First-principles data

RhO2 in Pa-3, (111) surface, 8.3 Å film by WC → theoretical band gap 0.00 eV